{"compound": "ordered Hf0.5Zr0.5B2", "space_group": "P6/mmm", "method": "PBEsol", "average DOS within approximately ±0.4 eV of the Fermi level [states/eV per atom]": 0.092}
{"compound": "AlAs2Ga4P3", "space_group": "R3m", "system": "substitutional Cd on the Ga site (site 1 of 4), substitution level 1/16", "method": "DD-r²SCANH", "remark": "doubtful", "net spin magnetic moment per cell [μB]": 0.000, "maximum spin magnetic moment on a single atom [μB]": 0.000}
{"compound": "NiO8Pt3", "space_group": "R-3m", "system": "nanosheet, layer count 1", "method": "vdW-DF2", "remark": "doubtful: it includes the strain energy of another functional's geometry", "E_form [eV/atom]": -0.61}
{"compound": "GeLi2S3", "space_group": "Imm2", "method": "PBEsol", "mean atomic volume [A^3/atom]": 20.1}
{"compound": "BaBiHgNa (110)", "space_group": "F-43m", "system": "14.1 Å thick film", "method": "PBEsol+D3(BJ)", "remark": "doubtful: it includes the strain energy of another functional's geometry", "E_surf [J/m²]": 0.67}
{"compound": "Al5GeIn6P10Sb2", "space_group": "P3m1", "system": "middle impurity pair", "method": "PBEsol", "remark": "doubtful: the reference from which the result counts may be unsound", "defect pairing energy (negative when pairing is favourable) [eV]": 0.152}
{"compound": "Cr3FeNb2", "space_group": "R-3m", "system": "substitutional Mo on the Nb site, substitution level 1/8", "method": "vdW-DF-cx", "remark": "doubtful: it includes the strain energy of another functional's geometry", "substitutional energy [eV]": 0.37}
{"compound": "Au2Nb (001)", "space_group": "Cmcm", "system": "12.0 Å thick film", "method": "r²SCAN+SOC", "average DOS within approximately ±0.2 eV of the Fermi level [states/eV per atom]": 0.514}
{"compound": "D019 InTi3", "space_group": "P63/mmc", "system": "substitutional Y on the In site, substitution level 1/6", "method": "vdW-DF2", "remark": "doubtful: it includes the strain energy of another functional's geometry", "substitutional energy [eV]": 1.16}
{"compound": "C3Hf3N3Sc2Y", "space_group": "Cm", "method": "HSE06", "remark": "doubtful: it includes the strain energy of another functional's geometry", "E_form [eV/atom]": -1.45}
{"compound": "Al2CuNi2Pt (110)", "space_group": "P4mm", "system": "8.2 Å thick film", "method": "PBEsol", "average DOS within approximately ±0.2 eV of the Fermi level [states/eV per atom]": 0.540}
{"compound": "InNi6PdSbSn3", "space_group": "Pmm2", "method": "LDA", "average DOS within approximately ±0.4 eV of the Fermi level [states/eV per atom]": 0.565}
{"compound": "BiIO2Ra", "space_group": "C2/c", "system": "substitutional S on the O site, substitution level 1/12", "method": "r2SCAN", "substitutional energy [eV]": 2.48}
{"compound": "CoMnO4", "space_group": "C2/m", "system": "nanosheet, layer count 1", "method": "r²SCAN+D3(BJ)", "E_form [eV/atom]": -1.44}
{"compound": "La2AgSi", "space_group": "P21/m", "system": "(010) surface, 8.8 Å film", "method": "r2SCAN", "calculated energy gap [eV]": 0.00}
{"compound": "Ag3AsO4", "space_group": "P-43n", "system": "substitutional Co on the As site, substitution level 1/4", "method": "r2SCAN", "cell length a [angstrom]": 6.100, "mean dopant–neighbour distance over the 4 closest atoms [angstrom]": 1.816, "change in average atomic volume [%]": -1.935}
{"compound": "CGeNbZr", "space_group": "P-3m1", "method": "r2SCAN", "mean atomic volume [A^3/atom]": 15.4}
{"compound": "Co5Fe4HfZr2", "space_group": "P1", "method": "r2SCAN", "total magnetic moment per atom [μB/atom]": 1.23}
{"compound": "AsGeHg2P3Sn", "space_group": "P1", "method": "r2SCAN", "average distance d_avg from P to the 4 nearest atoms [angstrom]": 2.501}
{"compound": "WMoGeSi3", "space_group": "P4/mmm", "system": "neutral Si vacancy (next to 4 Ge, 1 Mo, 1 Si and 4 W), 48-atom cell, from the pure elements", "method": "PET-OMAD-S (machine-learned potential)", "energy of formation [eV]": 1.64}
{"compound": "Ag5RhCo6Al4", "space_group": "Fmm2", "method": "PET-OMat-S (machine-learned potential)", "GH [GPa]": 38.94, "Young's modulus (Voigt–Reuss–Hill average) [GPa]": 106.0, "highest zone-center phonon frequency of the computed cell [cm-1]": 316.0, "polycrystalline Poisson's ratio ν (Hill average)": 0.361, "polycrystalline P-wave velocity [km s⁻¹]": 4.678, "transverse wave speed cT in a polycrystalline solid [km s⁻¹]": 2.179}
{"compound": "Al5Cu3 (100)", "space_group": "C2/m", "system": "9.2 Å thick film", "method": "PBEsol", "remark": "doubtful", "average DOS within approximately ±0.2 eV of the Fermi level [states/eV per atom]": 0.275}
{"compound": "AlFePd6", "space_group": "P4/mmm", "system": "neutral Pd on the Al site, 32-atom supercell", "method": "PBEsol", "average DOS within approximately ±0.4 eV of the Fermi level [states/eV per atom]": 0.879, "spin polarization near the Fermi level [%]": -16.18, "net spin magnetic moment per cell [μB]": 16.42, "maximum spin magnetic moment on a single atom [μB]": 3.272}
{"compound": "NiSiTi (10-10)", "space_group": "P-62m", "system": "15.7 Å thick film", "method": "HSE06", "calculated energy gap [eV]": 0.00}
{"compound": "AgCo3Cu3", "space_group": "R3m", "method": "PBEsol", "calculated energy gap [eV]": 0.00}
{"compound": "Be2Zn4SSe5", "space_group": "P3m1", "method": "HSE06", "calculated largest energy gap near the Fermi level [eV]": 2.867, "calculated ε(lowest unoccupied) − ε(highest occupied) [eV]": 2.867}
{"compound": "Cr3MoRh4 (100)", "space_group": "I4/mmm", "system": "7.5 Å thick film", "method": "SevenNet-l3i5 (machine-learned potential)", "remark": "not the ground state", "E_surf [J/m²]": 2.07}
{"compound": "AlAs3In5N3", "space_group": "P31m", "method": "PET-OMAD-S (machine-learned potential)", "mean atomic volume [A^3/atom]": 20.2}
{"compound": "Co3IrSi2", "space_group": "Pmc21", "system": "neutral Si vacancy (10-fold site), 24-atom supercell", "method": "r2SCAN", "average DOS within approximately ±0.4 eV of the Fermi level [states/eV per atom]": 0.622, "spin polarization near the Fermi level [%]": -41.24, "net spin magnetic moment per cell [μB]": 14.51, "maximum spin magnetic moment on a single atom [μB]": 1.629}
{"compound": "GeInSbTe4", "space_group": "R3m", "system": "neutral Sb vacancy, 28-atom supercell", "method": "N12-SX", "calculated largest energy gap near the Fermi level [eV]": 0.465, "calculated ε(lowest unoccupied) − ε(highest occupied) [eV]": 0.000}
{"compound": "Cu3Ga2Hf2Ni (11-20)", "space_group": "P3m1", "system": "6.2 Å thick film", "method": "HSE06", "calculated energy gap [eV]": 0.00}
{"compound": "SrCu2O3", "space_group": "Cmmm", "system": "Sc substituting for Cu, 1 in 12", "method": "r2SCAN", "cell length a [angstrom]": 3.943, "lattice constant b [angstrom]": 11.54, "c-axis length [angstrom]": 3.501, "mean dopant–neighbour distance over the 4 closest atoms [angstrom]": 2.063, "change in average atomic volume [%]": 0.167}